Computed values

Compound & Space group & Method & Computed bandgap [eV] \\
\hline
TlHg$_5$Br$_{11}$ & C2/m, No. 12 & DFT-HSE06 & 3.22 \\
NaLuW & C2/c, No. 15 & DFT-HSE06 & 5.02 \\
Ra$_3$CeNiO$_6$ & R$\bar{3}$c, No. 167 & DFT-r2SCAN & 1.68 \\
Cs$_2$Si$_2$S$_5$ & C2, No. 5 & r²SCAN+rVV10 & 3.52 \\
BaCu$_2$Te$_2$ & Pnma, No. 62 & DD-r²SCANH with spin-orbit coupling & 1.16 \\
Lu$_2$Hf$_5$O$_{13}$ & P1, No. 1 & DFT-HSE06 & 6.01 \\
V$_3$GaB$_4$ & P$\bar{6}$m2, No. 187 & DFT-PBE & 0.00 \\
caesium hexafluorophosphate & R$\bar{3}$, No. 148 & GW (G0W0 from r²SCAN) & 13.24 \\
V$_4$O$_9$ & Cm, No. 8 & DFT-HSE06 & 0.40 \\
KCu$_3$Te$_2$ & C2/m, No. 12 & DFT-HSE06 & 1.11 \\
KNi2O4 & R-3m & DFT-r2SCAN & 0.06 \\
NaAgF$_4$ & I4/mcm, No. 140 & G0W0 with spin-orbit coupling & 5.18 \\
BaPdS$_2$ & Cmcm, No. 63 & DFT-HSE06 & 1.31 \\
Ag$_3$AsSe$_3$ & R3c, No. 161 & GW (G0W0 from r²SCAN) & 1.42 \\
Pd$_3$S$_4$Cl$_2$ & C2/m, No. 12 & DFT-HSE06 & 1.22 \\
KLi2NbO4 & P3121 & an optimally tuned hybrid with spin-orbit coupling & 7.41 \\